Simulation summary

Mg2C3 in No. 12
functional: r²SCAN
formation energy: 0.12 eV/atom
experiment: Mg2C3 (Pnnm): formation enthalpy = 79.5 kJ/mol (298 K)

CdGaSbS in R3m
functional: r2SCAN+rVV10
lattice thermal conductivity along a at 300 K by the Boltzmann equation in r2SCAN: 12.74 W/(m K)
lattice thermal conductivity along b at 300 K by the Boltzmann equation in r2SCAN: 12.74 W/(m K)
lattice thermal conductivity along c at 300 K by the Boltzmann equation in r2SCAN: 10.74 W/(m K)
free path beyond which half of the heat is carried at 300 K by the Boltzmann equation in r2SCAN: 124.4 nm
mean lattice thermal conductivity with one isotope of each element at 300 K by the Boltzmann equation in r2SCAN: 12.34 W/(m K)
share of the heat-carrying phonons' scattering that is by four-phonon collisions at 300 K by the Boltzmann equation in r2SCAN: 19.1 %

Sr2MgWO6 in No. 87
functional: r2SCAN with the gap of HSE06, with independent particles
highest principal refractive index at 532 nm: 2.10

Sc3AsTe2 in No. 12
functional: r²SCAN
share of the positive part of the expansion at 300 K that modes with a negative Grüneisen parameter cancel, by r2SCAN: 0.00 %
mean linear thermal expansion at 300 K in the full quasi-harmonic approximation by r2SCAN: 13.0 10⁻⁶/K